{"compound": "indium gallium zinc oxide (InGaZnO4)", "space_group": "#10", "system": "V_Ga–V_O center, with its cations ordered, on the O site with 2 Ga + 2 Zn neighbours at a mean 2.03 Å, net spin 1 μB at charge +2 and 2 μB at charge +1, in a metastable form at charge +1", "method": "DD-r2SCAN", "remark": "one charge is never the lowest (negative U)", "mass-weighted displacement ΔQ between the charge states (+2/+1) [amu^½ Å]": 4.98, "largest displacement of an atom between the charge states (+2/+1) [Å]": 0.39}
{"compound": "monoclinic ZrO2", "system": "V_Zr, net spin 1 μB at charge -1 and 0 μB at charge -2, in a metastable form at charge -1", "method": "HSE06", "remark": "one charge is never the lowest (negative U)", "mass-weighted displacement ΔQ between the charge states (-1/-2) [amu^½ Å]": 3.74, "largest displacement of an atom between the charge states (-1/-2) [Å]": 0.43}
{"compound": "alpha-quartz SiO2", "space_group": "#154", "system": "Cd_Si, net spin 0 μB at charge 0 and 1 μB at charge -1", "method": "HISS", "remark": "it has rearranged away from the named sites", "mass-weighted displacement ΔQ between the charge states (0/-1) [amu^½ Å]": 16.26, "largest displacement of an atom between the charge states (0/-1) [Å]": 1.74}
{"compound": "β-Si3N4", "space_group": "P63/m", "system": "N on Si's site, net spin 0 μB at charge +1 and 1 μB at charge 0", "method": "HISS", "mass-weighted displacement ΔQ between the charge states (+1/0) [amu^½ Å]": 3.47, "largest displacement of an atom between the charge states (+1/0) [Å]": 0.46}
{"compound": "monoclinic HfO2", "system": "Cu_Hf, net spin 2 μB at charge -1 and 1 μB at charge -2, in a metastable form at charge -2", "method": "HISS", "remark": "the spin is unsure", "mass-weighted displacement ΔQ between the charge states (-1/-2) [amu^½ Å]": 2.17, "largest displacement of an atom between the charge states (-1/-2) [Å]": 0.17}
{"compound": "wurtzite GaN", "space_group": "P63mc", "system": "interstitial Ru, net spin 1 μB at charge +1 and 0 μB at charge 0, in a metastable form at charge +1", "method": "DD-r2SCAN", "remark": "one charge is never the lowest (negative U); the spin is unsure", "mass-weighted displacement ΔQ between the charge states (+1/0) [amu^½ Å]": 1.29, "largest displacement of an atom between the charge states (+1/0) [Å]": 0.10}
{"compound": "4H-SiC", "space_group": "P63mc", "system": "Be on C's site, on the quasi-cubic site of C, net spin 0 μB at charge +4 and 1 μB at charge +3", "method": "HSE06", "remark": "it has rearranged away from the named sites; an unsure charge correction", "mass-weighted displacement ΔQ between the charge states (+4/+3) [amu^½ Å]": 1.50, "largest displacement of an atom between the charge states (+4/+3) [Å]": 0.17}
{"compound": "zinc-blende SiGe", "space_group": "#216", "system": "Zn_i, an ordered alloy, net spin 0 μB at charge +2 and 1 μB at charge +1", "method": "r2SCAN", "remark": "one charge would lose its carrier to a band", "mass-weighted displacement ΔQ between the charge states (+2/+1) [amu^½ Å]": 0.44, "largest displacement of an atom between the charge states (+2/+1) [Å]": 0.01}
{"compound": "bixbyite In2O3", "space_group": "#206", "system": "vanadium incorporated on the In sublattice, on the In site with 6 O neighbours at a mean 2.19 Å, net spin 1 μB at charge +1 and 2 μB at charge 0", "method": "r2SCAN", "remark": "one charge would lose its carrier to a band", "mass-weighted displacement ΔQ between the charge states (+1/0) [amu^½ Å]": 1.71, "largest displacement of an atom between the charge states (+1/0) [Å]": 0.20}
{"compound": "Si", "system": "Ta_Si, net spin 1 μB at charge 0 and 2 μB at charge -1", "method": "DD-r2SCAN", "mass-weighted displacement ΔQ between the charge states (0/-1) [amu^½ Å]": 0.63, "largest displacement of an atom between the charge states (0/-1) [Å]": 0.02}
{"compound": "Ge", "system": "Bi_Ge–V_Ge center, net spin 2 μB at charge -1 and 1 μB at charge -2", "method": "r2SCAN", "remark": "the spin is unsure; depends on the cell's size", "mass-weighted displacement ΔQ between the charge states (-1/-2) [amu^½ Å]": 2.50, "largest displacement of an atom between the charge states (-1/-2) [Å]": 0.13}
{"compound": "sapphire (Al2O3)", "system": "C_i, net spin 0 μB at charge 0 and 1 μB at charge -1", "method": "r2SCAN", "mass-weighted displacement ΔQ between the charge states (0/-1) [amu^½ Å]": 2.34, "largest displacement of an atom between the charge states (0/-1) [Å]": 0.32}
{"compound": "interstitial O atom in the vicinity of the a-Al2O3/a-InGaZn4O7 interface", "system": "1.4 Å into the amorphous Al2O3 from interface 2, bonded to 2 Al + 1 In at charge +1, bonded to 2 Al + 1 In at charge -2", "method": "HSE06", "remark": "one site in one model; the glass itself may hold the carrier; the defect moves or rebonds away from this site; its depth differs with its charge; this method missed its lab check; includes rebonding", "mass-weighted displacement ΔQ between the charge states (0/-2) [amu^½ Å]": 22.0}
{"compound": "wurtzite AlN", "space_group": "P63mc", "system": "Ni on Al's site, net spin 2 μB at charge +1 and 3 μB at charge 0", "method": "HISS", "mass-weighted displacement ΔQ between the charge states (+1/0) [amu^½ Å]": 1.08, "largest displacement of an atom between the charge states (+1/0) [Å]": 0.09}
{"compound": "Si dangling bond back-bonded to two Si and one O near the Al2O3/Si(001) interface", "system": "0.6 Å into the Si from interface 1, the upper (001) face of Si against Al2O3", "method": "HSE06", "remark": "one site in one model; this method failed its lab check; includes rebonding", "mass-weighted displacement ΔQ between the charge states (0/-1) [amu^½ Å]": 6.5}
{"compound": "hafnium zirconium oxide (HfZrO4)", "space_group": "#7", "system": "Pt_Hf, net spin 1 μB at charge +1 and 0 μB at charge 0", "method": "r2SCAN", "mass-weighted displacement ΔQ between the charge states (+1/0) [amu^½ Å]": 1.96, "largest displacement of an atom between the charge states (+1/0) [Å]": 0.14}
{"compound": "interstitial H atom near the interface of SiO2 with GaN(1-100)", "system": "5.7 Å into the GaN from interface 1, bonded to 1 Ga + 1 N at charge +1, bonded to 3 Ga at charge -1", "method": "HSE06", "remark": "one site in one model; this method missed its lab check; includes rebonding", "mass-weighted displacement ΔQ between the charge states (+1/-1) [amu^½ Å]": 7.2}